Within PBEsol on HSE06 geometries, an In-on-P antisite (In_P) in InP (charge +2, spin 1, about C3v symmetry, nucleus: In with 4 P at 2.55 to 2.59 Å, 6.3 Å from the atom with the most spin, mean of 3 alike) (remark: the ground state is unsure; the isotropic part lacks core polarization) is found to have a Fermi contact hyperfine parameter a of ¹¹⁵In of 26.5 MHz and an axial component of the ¹¹⁵In hyperfine tensor, (A∥ − a_iso)/2 of 3.03 MHz.